Co1 Fe1 Pd2 (space group Imm2, no. 44), on the lattice of Mn2FeCo by SOGGA → density of states N(E) averaged over approximately EF ± 0.2 eV 1.045 states/eV per atom, average vF 2.334 10⁵ m/s, spin polarization ratio near the Fermi energy -37.57 %, maximum site-projected spin moment 2.641 μB